First-principles data

bare Cu(111) slab, surface Cu atom (bonded to 9 Cu, and to In of the adsorbate; level with the adsorbate-free surface's top heavy atom; one of 3 alike) beside the adsorbed product of the step InMe3 → InMe2* + Me*, coverage 1.14 per nm²; r2SCAN ΔSCF on r2SCAN+rVV10 geometries (remark: its lab check passed, but had no case like this; the product may have lower forms); EB(Cu 2p3/2) (EF = 0, calibrated to one experimental line) 932.74 eV; Cu 2p3/2 BE shift from the substrate signal -0.06 eV; Cu 2p3/2 XPS shift due to initial-state effects, measured from the substrate's own peak -0.08 eV; relaxation contribution to the Cu 2p3/2 chemical shift with respect to the substrate peak 0.02 eV
melt-quenched amorphous InGaZnO4 (quench rate 3 K/ps), O atom (bonded to 2 Ga and 1 Zn; to 1 In, 2 Ga and 1 Zn without the defect; 2.53 Å from the defect) at an O vacancy (charge +2; the missing O was bonded to 1 Ga and 2 Zn; nearest metals Zn at 2.1 Å, Ga at 2.1 Å, Zn at 2.9 Å, In at 2.9 Å and Ga at 3.1 Å); r2SCAN (remark: not checked against measurements; a learned potential made the glass; includes a lasting rearrangement of the glass; without the cell's charged background, about 0.2 eV higher per unit of positive charge; with the core hole its sign may differ); O 1s binding energy shift in the initial-state approximation, relative to the O mean in the pristine film 0.20 eV; defect-induced initial-state shift in the O 1s binding energy of the same atom 0.18 eV
3C-SiC, Mn_Si, 3C polytype, charge +1, spin 1, about Td symmetry, nucleus: Si with 4 C at 1.88 to 1.89 Å, 5.34 Å from the atom with the most spin, mean of 12 alike; HSE06 (remark: may be spin-contaminated; the isotropic part lacks core polarization); Fermi-contact hyperfine coupling a for silicon-29 -0.78 MHz; anisotropic ²⁹Si hyperfine constant b (A∥ = a + 2b) -0.10 MHz
a-InZnO (In:Zn = 1:3), O atom (bonded to 2 In and 2 Zn; to 1 In and 3 Zn without the defect; 2.84 Å from the defect) at interstitial H (charge -1; as a hydroxyl; nearest metals Zn at 2.5 Å, Zn at 2.6 Å, Zn at 2.7 Å, Zn at 2.7 Å and Zn at 2.8 Å); HSE06 on r2SCAN geometries (remark: such values missed their lab check; a learned potential made the glass; it may ionize in a larger cell; metals trap two of the electrons, and in HSE06 such forms are almost never as stable as charge +1; includes a lasting rearrangement of the glass); electric quadrupole coupling constant C_Q of the O-17 nucleus -0.71 MHz
Ge(001)-2×1 surface without adsorbates, band of the rock of SiH2 bonded to C and Ge (mixed with the rock of CH3 bonded to Si; one mode per cell) at the reacting site after the step SiH3CH3(g) → SiH2CH3* + H* (at the two atoms of one dimer (bare Ge and bare Ge)), 2.6 nm² cell; r2SCAN+rVV10 (remark: not checked against measurements; the product may have lower forms); absolute IR intensity A per cell (E-field perpendicular to the surface) 0.9 km/mol
a-SiO2 with OH:Si = 1:6 (Si36O75H6 cell), reaction Si-OH + CH3OH → Si-OCH3 + H2O of one molecule with one Si-OH bond, at one 1.61 Å bond picked as typical, with the attacked Si bonded to 4 O, and the leaving O to 1 H and 1 Si at an angle of 123° to the bond; PBE0-D3(BJ) on r2SCAN+rVV10 geometries (remark: the glass is a bond-switching model); computed band gap at Γ of the host cell before the molecule is added 8.20 eV; computed Γ-point electronic gap of the cell in the initial state (molecule in place, not yet reacted) 7.91 eV; computed zone-centre energy gap of the cell at the reaction's saddle point 7.69 eV; computed Γ-point electronic gap of the cell in the reaction's final state 7.42 eV
fluorinated anatase TiO2(001) with 4.7 terminal F per nm², after adsorption of 1.6 HF per nm², 1.28 nm² cell; r2SCAN+rVV10 (remark: a rebuilt layer, which a real surface needn't reach); mean atoms-in-molecules (AIM) charge by Bader partitioning for added F with Ti coordination number 2 -0.72 e; mean F-Ti bond length for added fluorine bonded to 2 Ti 1.972 angstrom
gas-phase ion-pair formation e⁻ + LaEt2(OH) → LaEt2⁺ + OH⁻ + e⁻; PBE0-D3(BJ)//ωB97X-D3(BJ) (remark: not checked against measurements); thermodynamic threshold energy at 0 K 8.23 eV
otherwise clean Si(001)-2×1, with its top layer of Ge, reaction B(C2H5)2* → BC2H5* + H* + C2H4(g) (β-hydride elimination; the group's β H atom goes to a surface Ge atom that is three or more bonds from its site) at the two atoms of one dimer (Ge-B(C2H5)2 and Ge-H), 2.36 nm² cell; r2SCAN+rVV10 (remark: not checked against measurements; a spin crossing wasn't calculated; the saddle covers only part of the step); ΔE‡ 1.58 eV; reverse barrier height with respect to the products in their adsorbed state 0.23 eV; Ea,overall incl. desorption (largest energy increase from any state to a later one) 2.44 eV
(CH3)3CNH2* dissociation to CH3C(CH2)(CH3)NH2* and H* on the Ir(111) surface with 1.9 preadsorbed EtCp ligands per nm², 1.61 nm² cell; harmonic transition-state theory on optB88-vdW//rev-vdW-DF2 (remark: the same calculation in rev-vdW-DF2 missed its lab check on clean surfaces' barriers; may be too fast, as any rise to the separated fragments isn't counted); log10 of the forward rate constant in s⁻¹ at 200 °C 2.4; log10 of the forward rate constant in s⁻¹ at 300 °C 4.1; log10 of the forward rate constant in s⁻¹ at 400 °C 5.3
α-quartz SiO2 (P3221), C on O's site next to interstitial Cu, charge +2, spin 1/2, about C1 symmetry, nucleus: Si with 3 O at 1.57 to 1.68 Å and 1 C at 1.84 Å, 1.84 Å from the atom with the most spin; HSE06 (remark: may be spin-contaminated); spin-up minus spin-down electron count in the atom's Voronoi cell 0.027 electrons; s-orbital spin population in the atom's PAW sphere -0.003 electrons; p-projected spin magnetization within the atom's PAW sphere -0.003 electrons; atomic d spin population ρd (PAW sphere) 0.010 electrons
2H-MoS2 (P63/mmc), C on S's site, 2H polytype, at the measured lattice, charge -1, C3v symmetry, local vibrational mode: the highest of 2, 2-fold degenerate; r2SCAN; fractional contribution of the defect's carbon atom to the kinetic energy of the mode 0.92; squared amplitude of the normalised mass-weighted eigenvector on a Mo atom 2.04 Å from the defect C, larger of 2 such values 0.02; squared amplitude of the normalised mass-weighted eigenvector on a Mo atom 2.04 Å from the defect C, smaller of 2 such values 0.02
an N dangling bond (backed by three Ga) near the interface of Si3N4 on the polar faces of Al0.25Ga0.75N, 0.9 Å into the Al0.25Ga0.75N from interface 2, the N face, (000-1), of Al0.25Ga0.75N against Si3N4, total charge 0, reaction: N-H → bare N + H on a nearby anion; HISS + transition-state theory with a kT/h prefactor (remark: one path at one site in one model; not checked against measurements); log10 of the zero-point-energy-corrected forward reaction frequency in Hz (s⁻¹) at 125 °C 7.4; log10 of the zero-point-energy-corrected forward reaction frequency in Hz (s⁻¹) at 400 °C 9.9; log10 of the ZPE-corrected reverse rate constant in s⁻¹ at 125 °C 8.8; log10 of the ZPE-corrected reverse rate constant in s⁻¹ at 400 °C 10.7
GaAs(110) (clean surface), C atom (bonded to H, 2 C and Pt) of intact adsorbed Pt(MeCp)Me3, coverage 0.74 per nm²; HSE06 ΔSCF on r2SCAN+rVV10 geometries (remark: not checked against measurements; partly dissociated, with a bond stretched by over 18%); core-level C 1s binding-energy shift (relative to C bonded to H, 2 C and Pt in gaseous Pt(MeCp)Me3, 1.42, 1.43 and 2.33 Å from its heavy neighbours) -1.15 eV
S-doped 3C-SiC (F-43m, 7.6×10²⁰ cm⁻³, 1.56% of Si sites substituted), periodic array of neutral dopants, at the undoped r2SCAN lattice, site symmetry -43m, no spin-orbit coupling; HSE06 on r2SCAN geometries (remark: not checked against measurements; another form is close in energy, and other methods may prefer it); carrier group velocity at the Fermi surface divided by that of the pristine host band, corrected for the array's zone folding 0.97; fraction of spectral weight remaining in the unfolded band at the Fermi surface (FS) 88 %; S-derived fraction of the band at the Fermi level EF 8.6 %; projected weight of the undoped band on the atom to be replaced, at the Fermi surface 1.1 %
zinc blende InP (F-43m), Ce_In; r2SCAN+rVV10 with HSE06 band edges (remark: not checked against measurements); ZPL energy for electron capture by the +1 charge state 1.16 eV
gaseous LuI2, name: lutetium diiodide; binary-encounter-Bethe (BEB) theory on G0W0 levels//ωB97X-D3(BJ) (remark: not checked against measurements); peak electron-impact total ionization cross section (TICS) 16.0 Å²; electron kinetic energy at the ionisation cross-section peak (E_peak) 56 eV
RuCp2 adsorbed on bare tetragonal SrTiO3(001), SrO-ended, coverage 0.83 per nm², intact; r2SCAN+rVV10 (remark: the real surface's reconstruction is left out); shortest Ru-Sr bond length between adsorbate and surface 3.90 angstrom; largest Ru-C bond length change upon adsorption 0.019 angstrom; largest C-H bond length change upon adsorption 0.012 angstrom
Si2H6 decomposition (Si2H6* → 2 SiH3*) on Si-terminated NiSi2(111) predosed with 5.2 CH2CHCH2 per nm², 1.15 nm² cell; harmonic transition-state theory on rev-vdW-DF2 (remark: this method missed its lab check on clean surfaces' barriers; the surface itself rearranges; the layer has a lower arrangement that the search missed; counts from the reactant's rearranged layer; the search may have missed a lower arrangement of the layer; no saddle, and the path may rise further); common logarithm of the rate constant of the back reaction in s⁻¹ per site, at 300 °C and unit coverages -8.5
ZnO(10-10) (wurtzite, clean surface), surface Zn atom (bonded to 3 O, and to I of the adsorbate; 0.1 Å below the adsorbate-free surface's top heavy atom; one of 2 alike) beside reacted SiH2I2 (split into H2ISi (on O and Zn) and I (on Zn)), coverage 0.75 per nm²; PBEsol ΔSCF on r2SCAN+rVV10 geometries (remark: its lab check passed, but had no case like this; other products may be lower); Zn 2p3/2 BE shift from the substrate signal 0.72 eV
gaseous CoCp(OH2), name: aqua(cyclopentadienyl)cobalt; binary-encounter-Bethe (BEB) theory on G0W0 levels//ωB97X-D3(BJ) (remark: not checked against measurements); electron collisional ionisation rate coefficient in a Maxwellian plasma with kT_e = 2 eV 1.9e-15 m³/s; electron collisional ionisation rate coefficient in a Maxwellian plasma with kT_e = 3 eV 8.9e-15 m³/s; electron collisional ionisation rate coefficient in a Maxwellian plasma with kT_e = 5 eV 3.9e-14 m³/s; electron collisional ionisation rate coefficient in a Maxwellian plasma with kT_e = 10 eV 1.6e-13 m³/s
gas-phase dissociative ionization e⁻ + CoCp(C2H4) → Co(C2H4) + Cp⁺ + 2 e⁻; CCSD(T)//ωB97X-D3(BJ) (remark: not checked against measurements; spin-contaminated; a ground state's spin is unsure); thermodynamic threshold energy at 0 K 12.71 eV
Ge on Si's site near the interface of SiO2 on Si0.75Ge0.25(110) strained to Si, 5.0 Å into the amorphous SiO2 from interface 1, at a site bonded to 4 O, Fermi level at the VBM of Si0.75Ge0.25, against Ge and Si; r2SCAN (remark: one site in one model; not checked against measurements); E_form(q = 0) 3.90 eV
CH3CH2I* dissociation to C2H5* and I* on the Ru(0001) surface with 1.9 preadsorbed EtCp ligands per nm², 1.59 nm² cell; r2SCAN+rVV10//rev-vdW-DF2 (remark: not checked against measurements); reaction energy with each species adsorbed separately -1.58 eV